Simulation summary

According to r2SCAN meta-GGA, S diffusion along the Σ13 (431)[-111] symmetric tilt grain boundary in fcc Cu (remark: this method missed its lab check; may depend on the cell's width) has a S interstitial/interstitialcy migration energy, [-111] direction of 0.98 eV and a S interstitial/interstitialcy migration energy, [2-57] direction of 1.08 eV.